Simulation summary

Cu substituting for Si at the Σ11 (113)[1-10] symmetric tilt grain boundary in fluorite CoSi2 (1.07 solute atoms per nm²) was studied in r2SCAN meta-GGA (remark: not checked against measurements), where its segregation energy at the most favourable site relative to the corresponding bulk CoSi2 site, negative if bound equals -1.27 eV.